Simulation summary

R-3m Ge4As2Te7(0001) on R-3m Bi2Te2S(0001); r2SCAN+rVV10; work of separation: 0.334 J/m²; shortest distance across: 3.78 Å
CuAu-ordered Ga₀.₅Al₀.₅As (P4̄m2, #115); DFT-r2SCAN; formation energy: -0.54 eV/atom
bct In(101)/tetragonal Pt₃Ge(101) junction; r2SCAN+rVV10; work of separation: 2.42 J/m²; shortest distance across: 2.72 Å; contact potential: -1.44 eV
film of hexagonal Cr₂AlC(0001) on rhombohedral GeTe(112̄0), fit 2; r2SCAN+rVV10 with HSE06 band edges (remark: this method failed a lab check: a barrier's change between two metals on one substrate); electron barrier: 0.187 eV
cubic CsCl(110) deposited on monoclinic La₂SiO₅(010); r2SCAN+rVV10 with HSE06 band edges; valence offset (film less substrate): -0.429 eV; conduction offset (film less substrate): -0.0828 eV
ordered CdTe₀.₂₅S₀.₇₅ (P4̄3m, #215); DFT-r2SCAN; volume: 27.6 Å³/atom
SrZrO3/SrZr0.75Sn0.25O3 on LaLuO3(001); a dielectric-dependent hybrid+SOC (remark: this method failed a lab check: barrier for electrons); electron barrier from the first layer into the second: 0.140 eV
ZnO/Cd0.125Zn0.875O on ZnO(0001); HSE06+SOC (remark: this method failed a lab check: barrier for holes); hole barrier from the first layer into the second: -0.0532 eV